Simulation summary

Calculations on the (40-1) facet of MgGa4O7 (#15) (MgGa4O7 termination above MgGa4O7, from the bulk band edges) with DFT-r2SCAN yield an ionization potential of 7.81 eV.
With DFT-HSE06, we obtain for the (100) facet of Ba2SnTe2S2 (#11) (Te termination above Te and Sn, from the bulk band edges) an ionization potential of 5.42 eV.
Calculations on the (111) facet of cubic silver(I) oxide (#224) (O termination above 4 Ag, from the bulk band edges) with DFT-HSE06 yield an ionization potential of 5.67 eV.
Calculations on the (010) surface of Ru2Si3 (Pbcn) (ending in Ru over 2 Si and Ru, from the bulk band edges) with DFT-HSE06 yield an ionization potential of 4.92 eV.
With DFT-r2SCAN, we obtain for the (11-20) facet of CaZn2F6 (#162) (2 F termination above F, from the bulk band edges) an ionization potential of 8.69 eV.
Calculations on the (102) surface of tetragonal WO3 (P4/ncc) (ending in O over O and W, from the bulk band edges) with DFT-HSE06 yield an ionization potential of 9.92 eV.
With DFT-HSE06, we obtain for the (11-20) facet of Y2AgAuS4 (#187) (Y2AgAuS4 termination above Y2AgAuS4, from the bulk band edges) an ionization potential of 5.91 eV.
Calculations on the (11-26) facet of scandium sesquisulfide (#148) (2 S termination above ScS, from the bulk band edges) with DFT-r2SCAN yield an ionization potential of 5.89 eV.
Calculations on the (210) facet of Al4SnO7 (#31) (AlO3 termination above Al, from the bulk band edges) with DFT-HSE06 yield an ionization potential of 7.56 eV.
With DFT-HSE06, we obtain for the (110) facet of ordered InAs0.25P0.75 (#215) (In2AsP termination above In2P2, from the bulk band edges) an ionization potential of 5.49 eV.
Calculations on the (001) surface of La3CuO6 (P2/m) (ending in half a plane of LaO2 over La, from the bulk band edges) with DFT-r2SCAN yield an ionization potential of 5.28 eV.
With DFT-r2SCAN, we obtain for the (100) facet of Ca7CuPt2O12 (#5) (a half layer of O termination above a half layer of O and Ca3Cu, from the bulk band edges) an ionization potential of 4.81 eV.
With r2SCAN+U, we obtain for the (110) facet of Ba2ZrVO6 (#139) (Ba2O2 termination above ZrVO4, from the bulk band edges) an ionization potential of 2.31 eV.
With DFT-HSE06, we obtain for the (001) facet of LaSeCl (#62) (Cl termination above La, from the bulk band edges) an ionization potential of 5.73 eV.
Calculations on the (101) facet of chalcopyrite cadmium tin phosphide (a half layer of P termination above Cd, P and Sn, from the bulk band edges) with r2SCAN+rVV10 yield an ionization potential of 4.90 eV.
With DFT-r2SCAN, we obtain for the (011) facet of YBi15O24 (#6) (O termination above 2 O and 3 O, from the bulk band edges) an ionization potential of 5.71 eV.
With DFT-HSE06, we obtain for the (110) surface of CaZnO2 (Pna21) (ending in O over Ca and Ca, from the bulk band edges) an ionization potential of 4.44 eV.
Calculations on the (010) facet of Na2H4Te2O7 (#2) (H termination above H, O, HO and H, from the bulk band edges) with DFT-HSE06 yield an ionization potential of 5.81 eV.
With DFT-r2SCAN, we obtain for the (101) facet of SrCuF4 (#140) (F termination above Sr, from the bulk band edges) an ionization potential of 5.87 eV.
With r2SCAN+rVV10, we obtain for the (101) facet of anti-Ruddlesden–Popper Ba4As2O (a half layer of BaO termination above Ba, from the bulk band edges) an ionization potential of 2.22 eV.
Calculations on the (110) surface of AgGaGeSe4 (I-4) (ending in AgGaSe2 over Se, from the bulk band edges) with DFT-HSE06 yield an ionization potential of 6.92 eV.
With DFT-HSE06, we obtain for the (010) surface of SrAu2SnS4 (I222) (ending in AuS2 over SrSn, from the bulk band edges) an ionization potential of 5.51 eV.
With DFT-HSE06, we obtain for the (311) facet of rocksalt silver(I) chloride (a half layer of Ag termination above Cl, from the bulk band edges) an ionization potential of 7.09 eV. Experimentally, AgCl (Fm-3m) has an ionisation energy of 7.55 eV (UPS).
With DFT-HSE06, we obtain for the (10-2) facet of Co2V2O5(SeO3)2 (#11) (2 O (out of V2O2) termination above O, 2 V (out of V2O2), 4 O, Co2O, Se, O, O2Se, O2Se, O, Se, Co2O, 4 O and V2O2, from the bulk band edges) an ionization potential of 8.40 eV.